Simulation summary

Ru5GeSi4 [#166] by SevenNet-l3i5 (machine-learned potential) => lowest optical phonon frequency at Γ (imaginary shown as negative) 93.74 cm⁻¹
AlRe3 [Fm-3m] by PET-MAD-S 1.6 (machine-learned potential) => lowest optical phonon frequency at Γ (imaginary shown as negative) 101.3 cm⁻¹